Computed values

Sr2Ag3AlSn4 [P-4m2, no. 115]; r²SCAN; energy of formation: -0.38 eV per atom
LaPtZn2Ge [Imm2, no. 44]; r²SCAN; energy of formation: -0.71 eV per atom
TaPd2Cu [I4/mmm]; r²SCAN; energy of formation: -0.32 eV per atom
Sr3SbP [Pnma, no. 62]; r2SCAN+rVV10; energy of formation: -1.28 eV per atom
NaCeSn2Cl8 [P-1, no. 2]; r2SCAN+U; energy of formation: -1.77 eV per atom
Pd3Te [I-4, no. 82]; r²SCAN; energy of formation: -0.24 eV per atom
Gd4VO4Se4 [C2/m, no. 12]; r²SCAN; energy of formation: -2.77 eV per atom
LaNbN2 [Pnma, no. 62]; r²SCAN; energy of formation: -1.45 eV per atom
Ho2ReO5 [I4/m, no. 87]; r²SCAN; energy of formation: -3.11 eV per atom
LaCoCu [P21/c, no. 14]; r²SCAN; energy of formation: 0.03 eV per atom
Ca2Zn5Ga [Cmcm, no. 63]; r²SCAN; energy of formation: -0.32 eV per atom
CaAg3Al2 [Cmmm, no. 65]; r²SCAN; energy of formation: -0.28 eV per atom
Ti3Zn [Pm-3n]; r²SCAN; energy of formation: -0.12 eV per atom
NaBi2FeO6 [R3, no. 146]; r2SCAN+U; energy of formation: -1.43 eV per atom
Ca2CoCuN [P4/mmm, no. 123]; r²SCAN; energy of formation: -0.41 eV per atom
Fr2MoO2S2 [C2/c, no. 15]; r2SCAN+rVV10; energy of formation: -1.72 eV per atom
K2MoO4 [C2/m, no. 12]; r²SCAN; energy of formation: -2.28 eV per atom [expt.: formation enthalpy = -1498.7 kJ/mol (298 K)]
C15H15F2N3O4S [P-1, no. 2]; r2SCAN+rVV10; energy of formation: -0.28 eV per atom
CuRh2Te4 [Fd-3m]; r²SCAN; energy of formation: -0.40 eV per atom
C6H5N3 [P21/m, no. 11]; r2SCAN+rVV10; energy of formation: 0.12 eV per atom
Sc2Mg3Pd4 [P-3m1, no. 164]; r²SCAN; energy of formation: -0.71 eV per atom
Mn6GaSnC2 [P4/mmm, no. 123]; r²SCAN; energy of formation: -0.13 eV per atom
Au2HfIn [P4/mmm]; r²SCAN; energy of formation: -0.38 eV per atom
Mg2(SO3)(SO4) [P-1, no. 2]; r²SCAN; energy of formation: -2.01 eV per atom
BaSrIn2Ge2 [P-3m1, no. 164]; r²SCAN; energy of formation: -0.58 eV per atom
kröhnkite-type Na2Cd(SeO4)2·2H2O; r²SCAN; energy of formation: -1.21 eV per atom
AgGa2Br8 [C2/m, no. 12]; r2SCAN+rVV10; energy of formation: -0.74 eV per atom
Rb3SrCd2F9 [P-3m1, no. 164]; r²SCAN; energy of formation: -3.01 eV per atom
CaYCuS3 [Pnma, no. 62]; r²SCAN; energy of formation: -1.90 eV per atom
MgRh3 [Imm2, no. 44]; r²SCAN; energy of formation: -0.27 eV per atom
MoAlP [I4mm]; r²SCAN; energy of formation: -0.52 eV per atom
Na2CePa2Se6 [C2/m, no. 12]; r2SCAN+rVV10; energy of formation: -1.66 eV per atom